Computed values

When an ordered monolayer of the phosphonic acid C8H19O3P (R-PO(OH)2 → RPO3H* + H*, R = octyl, H* on a surface anion) on bare (101)-oriented anatase TiO$_2$ substrate (5.17 molecules per nm², 2 per cell) is calculated with r²SCAN+rVV10 on rev-vdW-DF2 geometries (remark: this kind of calculation missed its lab check; such changes were mostly too negative; protons moved, so the layer isn't quite the equation's product), the change in work function on coating (the step in the vacuum level, with no band bending) is -1.43 eV.

When the band of the O-H stretch of hydrogen-bonded OH bonded to Si (the highest in wavenumber of 3 such; one mode per cell) at the reacting site after the step O-H* + SiMe3(NMe2) → O-SiMe2(NMe2)* + CH4 on amorphous SiO2 with 4.1 OH per nm² (1.5 nm² cell) is calculated with DFT-PBEsol (remark: such values missed their lab check in r2SCAN+rVV10; one small patch, and a learned potential made the glass; the product may have lower forms), the harmonic wavenumber is 3054 cm-1.

We ran B3LYP-D4/C-PCM on the fourth intermediate in the aqueous cleavage of the Si-N bond of Si(NH2)3-NHSiH3 (a cluster model of silicon nitride) by HF with H3O⁺ (3 further explicit waters, etchant at 1 mol/L, its parts already together, associative path; at this point: adduct) and found that its Si-N distance (bond to the leaving group) is 1.911 Å.

We ran r²SCAN-D4//ωB97X-D3(BJ) on electron-attachment-induced dissociation of gaseous RuCl into Ru⁻ and a neutral chlorine atom (remark: not checked against measurements; includes a large, rough spin-orbit shift; an atom's spin-orbit lowering may be too small) and found that its thermochemical threshold energy at 0 K is 2.92 eV.

We ran r²SCAN+rVV10 on the added Ru atom (originally bonded to 3 Ru) carrying 4 CO on Ru(0001) with an adatom (1.57 nm² cell) (remark: a state may be metastable; its electronic state is in doubt) and found that its Bader charge of the Ru atom is 0.67 e, its total Bader charge of the ligands is -1.59 e, its outward displacement of the Ru atom is 0.50 Å, its length of the Ru atom's shortest bond to the surface is 2.61 Å and its number of the Ru atom's remaining bonds to the surface is 3.

We ran transition-state theory on ωB97M-V//r²SCAN+rVV10 on HfCl4 adsorbed on hydrogen-terminated 4H-SiC(0001) surface with one H bonded to each topmost Si (0.98 nm² cell) (remark: not checked against measurements; on the hexagonally stacked one of this polytype's two terraces) and found that its log10 of the rate constant of molecular desorption in s⁻¹ (150 °C) is 12.6.

We ran LAK on r²SCAN geometries on an O atom (bonded to 3 Ga at 1.85 to 1.99 Å) (the lower in coupling of 2 such) in a-GaZnO (Ga:Zn = 5:1) (defect-free, quenched sample 1) (remark: such values missed their lab check; a learned potential made the glass) and found that its quadrupole coupling C_Q of ¹⁷O is 5.31 MHz.

We ran RPBE on rescaled r²SCAN geometries on a free-standing [110] NW (diameter 0.82 nm) of tungsten disilicide in I4/mmm (18 atoms per repeat, as W6Si12, 300 K, current along the wire) (remark: not checked against measurements; partly reconstructed from the ideal cut) and found that its ballistic conductance (Fermi level shifted by -0.2 eV) is 4.00 G₀, its ballistic conductance (Fermi level shifted by -0.1 eV) is 4.07 G₀, its ballistic conductance (Fermi level shifted by +0.1 eV) is 4.59 G₀ and its ballistic conductance (Fermi level shifted by +0.2 eV) is 4.74 G₀.

When a Ge$_{\mathrm{In}}$ center in indium gallium zinc oxide in R3m (ordered model, charge +1, no free-carrier scattering, averaged over directions) is calculated with HSE06 (partly with r²SCAN force constants) + T-matrix and Boltzmann transport (remark: the same calculation in r2SCAN missed its lab check on dopants that give free carriers; the defect's scattering is probably a little low; the real, disordered material conducts heat much less well), the lattice thermal conductivity at 300 K (1e17 defects/cm³) is 25.4 W/(m K), the lattice thermal conductivity at 300 K (1e18 defects/cm³) is 25.4 W/(m K), the lattice thermal conductivity at 300 K (1e19 defects/cm³) is 25.2 W/(m K), the lattice thermal conductivity at 300 K (1e20 defects/cm³) is 23.5 W/(m K) and the lattice thermal conductivity at 300 K (1e21 defects/cm³) is 17.1 W/(m K).

We ran rev-vdW-DF2 with spin-orbit coupling on a parallel bilayer of MgCl2 on H-MoTe2 in AbA BcA stacking (sites lettered from the bottom, anions in capitals, strained to a common lattice) (remark: not checked against measurements) and found that its theoretical band gap is 0.94 eV.

We ran hybrid DFT (HSE06) on a C$_{\mathrm{i}}$ center in zinc-blende gallium(III) arsenide (charge +1, spin 1/2, about C2v symmetry, nucleus: As with 4 Ga at 2.43 to 2.46 Å, 5.55 Å from the atom with the most spin, mean of 4 alike) (remark: the isotropic part lacks core polarization; in a test radical the isotropic part was over 25% off the all-electron value) and found that its isotropic ⁷⁵As hyperfine coupling a is 18.0 MHz and its axial ⁷⁵As hyperfine coupling b (A∥ = a + 2b) is 4.25 MHz.

We ran B2GP-PLYP-D3(BJ)//ωB97X-D3(BJ) on the gas-phase dissociation W(NtBu)(NMe2) → W(NtBu) + NMe2 (remark: not checked against measurements; a ground state's spin is unsure; spin-contaminated) and found that its bond dissociation energy at 0 K is 3.51 eV.

We ran B3LYP-D4/C-PCM on HF-induced Ge-Ge bond breaking in GeH(GeH$_3$)F-GeH$_3$ (a germanium cluster model) in water (3 further explicit waters, etchant at 1 mol/L, associative path) (remark: this method missed its lab check; ωB97M-V's barriers for Ge and SiGe are far above those from measured etch rates) and found that its Gibbs energy rise at 25 °C (between the two points that set ωB97M-V's barrier) is 155.4 kJ/mol.

When gaseous YCl2 (name: yttrium dichloride) is calculated with ωB97X-D3(BJ), the harmonic wavenumber (mode 1 of 3 in ascending order) is 60 cm-1, the harmonic wavenumber (mode 2 of 3 in ascending order) is 358 cm-1 and the harmonic wavenumber (mode 3 of 3 in ascending order) is 391 cm-1.

When Hf on Al's site in α-Al2O3 in R-3c (neutral, 1 unpaired electron, 1e20 defects/cm³, averaged over directions) is calculated with r²SCAN + T-matrix and Boltzmann transport (remark: this method missed its lab check; leaves out scattering by the defect's spin or reorientation; may not be converged in the phonon mesh), the lattice thermal conductivity at 300 K (free paths limited by boundaries to 20 nm) is 11.1 W/(m K), the lattice thermal conductivity at 300 K (free paths limited by boundaries to 100 nm) is 16.6 W/(m K) and the lattice thermal conductivity at 300 K (free paths limited by boundaries to 1000 nm) is 22.6 W/(m K).

When an N dangling bond (backed by two Al and one Ga) near the interface of SiO2 on the polar faces of Al0.25Ga0.75N (0.8 Å into the Al0.25Ga0.75N from interface 2, the N face, (000-1), of Al0.25Ga0.75N against SiO2, total charge 0, reaction: N• + H2 → N-H + H) is calculated with r²SCAN+rVV10 (remark: one path at one site in one model; not checked against measurements), the forward barrier is 0.05 eV, the reverse barrier is 0.56 eV and the reaction energy (final less initial state) is -0.51 eV.

We ran r²SCAN+rVV10 on the reaction Si-N + HF → Si-F + H-N of one molecule with one Si-N bond in amorphous Si2N2O (at one 1.75 Å bond picked for a low transition state, with the attacked Si bonded to 4 N, and the leaving N to 3 Si at angles of 115° and 154° to the bond, at the transition state) (remark: a learned potential made the glass; the attacked bond doesn't fully break) and found that its imaginary wavenumber with the rest of the glass held still is 100 cm-1, its distance from the attacked Si to the leaving N is 1.89 Å, its distance from the attacked Si to the molecule's F is 2.37 Å, its distance from the molecule's F to the transferred H is 1.37 Å and its distance from the leaving N to the transferred H is 1.12 Å.

We ran r²SCAN+rVV10 on oxygen-deficient m-Hf$_{0.75}$Zr$_{0.25}$O$_2$, S.G. P21/c, 3.12% of the oxygen sublattice vacant without charge compensation (stress-free, one quasi-random Hf24Zr8O62 cell) and found that its mean Born effective charge of Hf is 5.24 e, its mean Born effective charge of Zr is 4.66 e and its mean Born effective charge of O is -2.63 e.

When the reaction [C4H9S]* + Hf(MeCp)2Me(OMe) → Me* + [C4H9S]Hf(MeCp)2(OMe) (Hf(MeCp)2Me(OMe) = methoxo(methyl)bis(methylcyclopentadienyl)hafnium) at a full inhibitor layer of butanethiol (bound by BuSH → C4H9S* + ½ H2; 6.1 per nm²), less one molecule per cell, on bare copper(111) (1.48 nm² cell, gas at 10 Pa) is calculated with transition-state theory on r²SCAN+rVV10 (remark: not checked against measurements; from a constrained structure, not a true saddle; with estimated vibrations), the log10 of the prefactor of the reaction from the adsorbed state in s⁻¹ (250 °C) is 11.6 and the log10 of the rate constant of the reaction from the adsorbed state in s⁻¹ (250 °C) is -26.7.

When an O atom (bonded to 2 In and 1 Ga at 1.85 to 2.22 Å) in amorphous In-Ga-Zn oxide (In:Ga:Zn = 1:1:2) (defect-free, quenched sample 6) is calculated with HSE06 on r²SCAN geometries (remark: such values missed their lab check; a learned potential made the glass), the quadrupole coupling C_Q of ¹⁷O is 6.08 MHz.

We ran ωB97M-V/C-PCM//B3LYP-D4 on hydrolytic P–O scission by H$_3$O⁺(aq) in PO(OH)$_2$-OPO(OH)$_2$ (PSG cluster model) (3 further explicit waters, etchant at 1 mol/L, associative path) (remark: this method missed its lab check; the change with temperature is unreliable; probably too high, as the hydronium must stay beside the bond) and found that its log10 of the Eyring rate per bond in s⁻¹ (80 °C, 1 mol/L of etchant) is -0.4 and its log10 of the Eyring rate per bond in s⁻¹ (160 °C, 1 mol/L of etchant) is 0.1.

When interstitial N$_2$ in a-InGaZnO with In:Ga:Zn = 1:2:1 (at a site beside a void where it rests at charge 0 as an N2 molecule, with N bonded to no metal, and N bonded to In at 2.50 Å, Fermi level at the conduction band minimum, against N2 gas) is calculated with DFT (r2SCAN) (remark: a learned potential made the glass; not checked against measurements; without dispersion; one site in one model), the formation energy (charge 0) is 0.47 eV.

When a Ta$_{\mathrm{i}}$ center in monoclinic hafnia in P2$_1$/c (charge 0, spin 1/2, about C1 symmetry, nucleus: Hf with 7 O at 2.12 to 2.26 Å and 1 Ta at 2.64 Å, 2.64 Å from the atom with the most spin) is calculated with hybrid DFT (HSE06) (remark: hardly checked against measurements for such a metal; the orbital term is left out, and may be large; the isotropic part lacks core polarization), the principal ¹⁷⁷Hf hyperfine value (smallest in size) is 64.3 MHz, the principal ¹⁷⁷Hf hyperfine value (middle in size) is 69.5 MHz and the principal ¹⁷⁷Hf hyperfine value (largest in size) is 101 MHz.

We ran r²SCAN-D4//ωB97X-D3(BJ) on the gas-phase EI fragmentation Ga(OH$_2$) + e⁻ → [H$_2$O]⁺ + Ga + 2e⁻ (remark: not checked against measurements) and found that its thermochemical threshold energy at 0 K is 12.59 eV.